DFT results

alpha-quartz SiO2, Sn_{Si}–Na_{i} complex, charge 0, spin 1/2, about C1 symmetry, nucleus: Na with 6 O at 2.19 to 2.42 Å, part of the defect, 2.89 Å from the atom with the most spin
functional: r2SCAN on HSE06 geometries
remark: the isotropic part lacks core polarization
a_iso(²³Na): 1.63 MHz
anisotropic ²³Na hyperfine constant b (A∥ = a + 2b): 0.35 MHz

baddeleyite-type HfO2, Al_{Hf}–Al_{Hf} complex, net magnetization 2 μB (q = +2), 1 μB (q = +1)
functional: DD-r2SCAN
remark: the same atoms are lower as another defect; from an extrapolated curve; such values missed their lab check
Franck–Condon relaxation energy in charge state +2 after a vertical transition from charge state +1: 1.36 eV
Huang-Rhys parameter for charge state +2, from the relaxed geometry of charge state +1: 37